Calculated properties

| crystal | symmetry | functional | result |
|---|---|---|---|
| CuCr2Se2SCl | P3m1 | r²SCAN | ρ 4.73 g/cm^3; energy above the convex hull of competing phases 65 meV/atom; cohesive energy per atom 3.72 eV per atom; total DOS at the Fermi energy 0.24 per eV per atom |
| FePtSb | F-43m | r²SCAN | cell volume per atom 19.4 Å^3/atom |